Simulation summary

Calculations on Mn2B3 in Cmcm with r2SCAN+rVV10 yield a shear modulus μ of 182 GPa and a modulus of elasticity of 432 GPa.

Calculations on BaLa2MgO5 in Immm with r2SCAN yield a shear modulus μ of 56 GPa and a modulus of elasticity of 145 GPa.

Calculations on Te₃SeO₈ in P1̄, #2 with r2SCAN+rVV10 yield a shear modulus μ of 21 GPa and a modulus of elasticity of 55 GPa.

With r2SCAN, we obtain for Sn₃Fe in Cmce, #64 a shear modulus μ of 34 GPa and a modulus of elasticity of 86 GPa.